According to transition-state theory on ωB97M-V//r2SCAN+rVV10, the reaction O-H* + Hf(MeCp)2Me(OMe) → O-Hf(MeCp)2(OMe)* + CH4 (Hf(MeCp)2Me(OMe) = methoxo(methyl)bis(methylcyclopentadienyl)hafnium) on β-Si3N4(0001) with 6.0 OH and 6.0 NH per nm² (1.50 nm² cell, gas at 10 Pa) (remark: r2SCAN+rVV10 missed its lab check on sticking probabilities; a lower path may exist; the slab has a lower form; with estimated vibrations) has a log10 of the net turnover frequency in s⁻¹ at 150 °C, neglecting competing reactions of 0.0, a log10 of the net turnover frequency in s⁻¹ at 250 °C, neglecting competing reactions of -0.3, a log10 of the net turnover frequency in s⁻¹ at 350 °C, neglecting competing reactions of -0.5 and a log10 of the net turnover frequency in s⁻¹ at 450 °C, neglecting competing reactions of -0.6. At the rev-vdW-DF2 level, C_S in free-standing monolayer Janus 2H-MoSSe (remark: such values missed their lab check) shows a (+1/0) charge transition level above the VBM of -0.29 eV, a (+1/0) charge transition level below the CBM of 1.91 eV, a (+1/0) transition level referenced to vacuum of -6.15 eV, a (0/−1) charge transition level above the VBM of 1.27 eV, a (0/−1) charge transition level below the CBM of 0.34 eV and a (0/-1) transition level referenced to vacuum of -4.59 eV. According to optB86b-vdW, 2L MoS₂ (3R, AbA/BcB) (under +1% biaxial strain, stacking listed bottom to top, anions in uppercase) (remark: not checked against measurements; sensitive to the choice of valence shells) has a distance from the top atomic plane of the lower layer to the bottom atomic plane of the upper layer of 3.021 Å. According to HSE06 hybrid DFT, N on O's site next to interstitial H in wurtzite ZnO (P63mc) (charge +1, spin 1/2, about Cs symmetry, nucleus: H with 1 N at 1.03 Å, part of the defect, 1.03 Å from the atom with the most spin) has a ¹H HFC Axx (principal value of smallest magnitude) of 2.10 MHz, a ¹H principal hyperfine coupling constant (intermediate in magnitude) of -50.8 MHz and a ¹H principal hyperfine coupling constant (largest in magnitude) of -92.5 MHz. At the r2SCAN meta-GGA level, an In atom (bonded to 5 O; 2.78 Å from the defect) at an O vacancy holding two H (charge +2; as one H on metal and a hydroxyl; the missing O was bonded to 2 In and 1 Ga; nearest metals Ga at 1.9 Å, In at 2.3 Å, In at 2.3 Å, Ga at 3.6 Å and In at 3.7 Å) in amorphous In-Ga oxide (In:Ga = 1:1) (remark: such values missed their lab check, which had only other elements; a learned potential made the glass) shows a C_Q (e²qQ/h) of ¹¹⁵In of 204 MHz and a η (EFG) of 0.59. According to rev-vdW-DF2, HCN on the (101̄5) surface of ruthenium has a change in zero-point energy upon adsorption of 0.05 eV, a total net Bader charge summed over the adsorbate atoms of -0.90 e, a change in work function due to adsorption of one adsorbate per 1.35 nm² of -0.10 eV and a highest-frequency harmonic mode of the adsorbate of 2927 cm⁻¹. At the rev-vdW-DF2 level, the reaction SiCl3F* → SiCl3* + F* on Si-terminated tetragonal WSi2(112) (remark: this method missed its lab check; a lower path, on which other bonds change too, may exist; only an estimate, as no saddle converged) shows an activation barrier relative to the adsorbed reactant of 0.70 eV and an Ea,app (from the gas-phase reactant) of 0.30 eV. According to CCSD(T)//PBE0-D3(BJ), the gas-phase reaction AsHCl2 → AsCl2 + H has a BDE_298 of 275.2 kJ mol⁻¹.